Computed values

orthorhombic Ni1 Si3 Zr1 (Cmmm, orthorhombic), at 6 GPa by PBEsol -> density of electronic states g(E) within roughly 0.2 eV on either side of the Fermi level 0.208 states/eV per atom